Calculated properties

Au<sub>6</sub>MgBa<sub>2</sub>Si in #166, (11-20) surface, 13.5 Å film by SG4 -> calculated E<sub>g</sub> 0.00 eV
FeV<sub>3</sub>Nb<sub>2</sub> in #194, neutral iron-on-niobium antisite defect (Fe<sub>Nb</sub>), 36-atom cell, from the pure elements by PET-OMat-S (machine-learned potential) -> defect formation enthalpy ΔH<sub>f</sub> 1.29 eV
monoclinic Cu2SiS3 in Cc, (010) surface, 5.5 Å film by HSEsol (remark: doubtful: it includes the strain energy of another functional's geometry) -> specific surface energy 0.55 J/m^2
Rb2CdF2Cl2 in I4/mmm by DFT-PBEsol -> harmonic mean of the directional hole effective masses 3.567 m₀, G<sub>H</sub> 12.38 GPa, Young's modulus (Voigt–Reuss–Hill average) 32.21 GPa, single-crystal elastic constant C11 58.20 GPa, single-crystal elastic constant C12 25.55 GPa
Cu<sub>5</sub>PdY<sub>6</sub> in #65, (010) surface, 14.6 Å film by DFT-r2SCAN -> work function 3.22 eV
HgEu in #221, (110) surface, 10.7 Å film by DFT-HSE06 -> magnetization M 3.69 Bohr magnetons per atom
V2ZnN in R-3m, (11-20) surface, 8.6 Å film by SG4 -> work function 3.69 eV
zinc diphosphide in #33, (100) surface, 4.6 Å film by PBEsol+D3(BJ) -> specific surface energy 0.91 J/m^2
NiPt<sub>6</sub>W in #123 by DFT-HSE06 -> electronic density of states near the Fermi level (within about 0.4 eV) 0.465 states/eV per atom, spin polarization P close to the Fermi level -16.22 %, max. atomic spin moment m<sub>s</sub> 1.035 μB
GaAlTl<sub>16</sub> in #12 by DFT-HSE06 -> electronic density of states near the Fermi level (within about 0.4 eV) 0.415 states/eV per atom, E<sub>mix</sub> (ref. Tl<sub>8</sub>Al and Tl<sub>8</sub>Ga, both I4/mmm) -0.203 meV atom⁻¹
Ta6W5Co in Immm by HSE12 -> electronic density of states near the Fermi level (within about 0.4 eV) 0.438 states/eV per atom
Mo<sub>3</sub>TiSe<sub>8</sub> in #25 by DFT-r2SCAN -> electronic density of states near the Fermi level (within about 0.4 eV) 0.324 states/eV per atom
Cu2ZnO3 in Pmmn by r2SCAN+rVV10 -> ΔH<sub>f</sub> -0.99 eV atom⁻¹
pyrite-type palladium diselenide, cadmium incorporated on the palladium sublattice (Cd<sub>Pd</sub>), 1 in 8 by rVV10+SOC -> energy of substitution 0.01 eV
Ta3Ag2 in I4/mmm, (110) surface, 9.5 Å film by DFT-r2SCAN -> specific surface energy 1.97 J/m^2
Hf<sub>2</sub>SiGeO<sub>8</sub> in #119 by SOGGA -> B<sub>0</sub> 227 GPa